Calculated properties

Crystal, Case, Functional, Remark, Length of the activated jump [Å], Maximum net host-atom displacement Δr_max for the jump [Å], Energy barrier for that single jump from its higher-energy side at coarser settings [eV], ΔE‡ for that one hop from the deeper to the shallower site (coarser settings) [eV]
amorphous SiOCN with 11 at.% H (Si40O40N18C10H14 model), "one NO molecule, at one cell's bottleneck, in a ring of 8 Si, 2 C, 1 N and 5 O atoms, centred 1.96 Å from the nearest atom of the undisturbed glass, closest contact N to H 2.33 Å", r2SCAN+rVV10, the glass is a bond-switching model; the search can miss sites where the gas takes an electron or reacts, 4.6, 0.5, 0.37, 0.90
ZrSiO4 in the amorphous state, "one Ar atom, at one cell's bottleneck, in a ring of 2 Zr, 3 Si and 5 O atoms, centred 1.68 Å from the nearest atom of the undisturbed glass, closest contact Ar to O 2.59 Å", r2SCAN+rVV10, a learned potential made the glass; bonds of the glass change, 4.7, 0.5, 2.29, 2.32